First-principles data

bare TiN(100), Si atom (bonded to C and 3 Cl, and to N of the surface) of intact adsorbed SiMeCl3, coverage 0.86 per nm² / r²SCAN+rVV10 (remark: at best metastable, as a reacted form is lower) / bond length d(Si-C) 1.88 angstrom / minimum bond distance r$_{min}$(Si–Cl) 2.17 angstrom / largest bonded Si–Cl distance 2.35 angstrom / adsorbate–surface Si–N bond length 1.72 angstrom / vertical distance above the highest heavy atom of the adsorbate-free surface 2.0 angstrom
Ir(111), with a quarter layer of O in fcc hollows (2×2), Si atom (bonded to C and 3 Cl) of intact adsorbed SiMeCl3, coverage 0.98 per nm² / r²SCAN+rVV10 (remark: at best metastable, as a reacted form is lower) / bond length d(Si-C) 1.83 angstrom / minimum bond distance r$_{min}$(Si–Cl) 2.03 angstrom / largest bonded Si–Cl distance 2.10 angstrom / vertical distance above the highest heavy atom of the adsorbate-free surface 2.8 angstrom